Task: estimate the PBEsol result for the band of the bend of OH bonded to Si (mixed with the motion of the slab's own bonds; the higher in wavenumber of 2 such; 3 modes per cell) at the reacting site before the step Mo(CO)6 → Mo(CO)5* + CO on hydroxylated α-cristobalite SiO<sub>2</sub>(101) (single silanols, 4.9 OH/nm²) (A<sub>cell</sub> = 1.6 nm²) (remark: such values missed their lab check in r2SCAN+rVV10).
Answer: intensity-weighted harmonic frequency ΣI_iω_i/ΣI_i 975 cm⁻¹

Q: What does PBEsol give for the band of the umbrella of SnH3 bonded to Si (one mode per cell) at the reacting site after the step SnH4(g) → SnH3* + H* (at an adatom and the nearest rest atom (bare Si and bare Si)) on clean Si(111)-2×2 with adatoms (A<sub>cell</sub> = 1.5 nm²) (remark: the product may have lower forms)?
A: The harmonic frequency is 618 cm⁻¹.